Computed values

Crystal & System & Functional & Remark & ΔIIR gained per cell (equal-height single line) [km/mol] \\
\hline
Si0.5Ge0.5(100) with each dimer bearing OH at its Si end and H at its Ge end, on alternating sides from dimer to dimer along the row & gain peak (mostly the antisymmetric C-H stretch of CH3 bonded to Si) in the infrared difference spectrum (after less before, reacting groups only, field normal to the surface, 20 cm-1 line width) of the step O-H* + SiMe3(NMe2) → O-SiMe3* + HNMe2, cell area 1.2 nm² & r²SCAN+rVV10 & not checked against measurements; one random arrangement of the alloy; the product may have lower forms & 9.3 \\